At the HSE06 level, KSmF4 in Pnma (remark: 4f levels left out) shows a calculated bandgap energy of 9.5 eV. According to r²SCAN+rVV10, monoclinic BaMgP2 in Cm, no. 8 has a calculated bandgap energy of 0.0 eV. According to HSE06, orthorhombic O7Ti2Zn3 in Cmc2_1, no. 36 has a calculated bandgap energy of 4.2 eV. At the HSE06 level, cubic Co8RhSe8 in Fm-3m, no. 225 shows a calculated bandgap energy of 0.0 eV. According to HSE06, orthorhombic Ca3GaSb3 in Pnma, no. 62 has a calculated bandgap energy of 0.2 eV. According to HSE06, orthorhombic chromium mononitride in Immm, no. 71 has a calculated bandgap energy of 1.5 eV. At the HSE06 level, monoclinic HgKLiSe2 in C2/m, no. 12 shows a calculated bandgap energy of 1.6 eV. At the HSE06 level, triclinic CrN3Ra2 in P-1, no. 2 shows a calculated bandgap energy of 1.8 eV.